Crystal, Case, Method, Remark, Transition level above valence band of amorphous In2O3 (+3/+2) [eV]
V_O with added S near the a-HfO₂/a-In₂O₃ interface, 2.0 Å into the amorphous HfO2 from interface 1, HISS, one site in one model; a metastable level in HSE06; includes a wider rearrangement of the stack; the same calculation in HSE06 missed its lab check, 1.36